DFT results

tetragonal Cu3 Ge4 Mg1 Y2 (space group P-4m2) by r²SCAN → average Y Bader charge 1.73 e, average Mg Bader charge 1.58 e, average Cu Bader charge -0.40 e, average Ge Bader charge -0.96 e
tetragonal Al1 Cu1 S4 Zn2 (space group I-42m) by r²SCAN → volume per atom 19.0 A^3/atom
tetragonal Sn1 V2 (space group I4/mmm) by r²SCAN → bandgap pressure coefficient αP -21.8 meV/GPa, calculated bandgap volume deformation potential αV 2.49 eV, calculated hydrostatic deformation potential of the lowest direct gap (dE/d ln V) 2.37 eV, volume scaling exponent of the magnetic moment 1.91, bulk modulus (K) 114 GPa
Rb2RuCl6 (space group Fm-3m) by HSE06 → calculated Eg^dir 1.87 eV
monoclinic Li1 Na2 O6 Pt2 (space group C2/m) by r²SCAN → closest Pt–O contact distance 2.00 Å, closest Li–O contact distance 2.08 Å, closest Na–O contact distance 2.35 Å
tetragonal Al1 Ga2 Nb1 (space group I-4m2) by r²SCAN → ρλ product along the least favorable axis 66.0 ×10⁻¹⁶ Ω m²
rhombohedral Ga2 La1 Mg1 Pt4 (space group R-3m) by r²SCAN → formation energy -0.92 eV per atom
La17Al4Ge9N33 (space group F-43m) by r²SCAN → incompressibility 136 GPa
rhombohedral Na3 O3 S1 V1 (space group R3c) by HSE06 → calculated Eg 4.37 eV
rhombohedral In1 Mg2 Tl1 (space group R-3m) by r²SCAN → ε2^inter(3 eV) 8.6, ε2^inter(5 eV) 1.5
tetragonal Cr5 Mn1 Si2 (space group P-4m2) by r²SCAN → Weiss temperature θW -1810 K
Sr2NiAuSn4 (space group Amm2) by r²SCAN → g(EF) 0.37 per eV per atom